compound; space group; system; theory; remark; result; observed
Ba3In2WO9; P-3m1, No. 164; (01-11) surface plane; DFT-r2SCAN; -; γ_surf 1.11 J/m^2; -
CoGa2Se4; P-3m1, No. 164; -; r2SCAN+rVV10; the magnetic order is undecided; "site magnetic moment (max.) 1.13 μ_B; J_s 0.08 T; unsigned degree of spin polarisation at E_F 100 %; E(lowest non-FM order) − E(FM) 0.0 meV per magnetic atom"; -
Ti5Al2C3; R-3m, No. 166; neutral Al vacancy defect, aluminum-rich environment; DFT-r2SCAN; -; formation energy 2.90 eV; -
breyite (calcium metasilicate); -; (001) surface plane; DFT-r2SCAN; -; valence band maximum below the vacuum level 6.59 eV; -
Ba2VSe4; P2_1/m, No. 11; -; DFT-r2SCAN; the magnetic order is undecided; magnetic moment 0.14 μ_B/atom; -
AlZr3N2; P6_3/mmc, No. 194; -; DFT-r2SCAN; -; formation energy per atom -1.45 eV/atom; -
Hf6ON; R-3; -; r2SCAN+rVV10; -; formation energy per atom -1.29 eV/atom; -
monoclinic Cu2GeS3; Cc; -; r2SCAN+rVV10; -; formation energy per atom -0.42 eV/atom; formation enthalpy = -226 kJ/mol (298 K, EMF)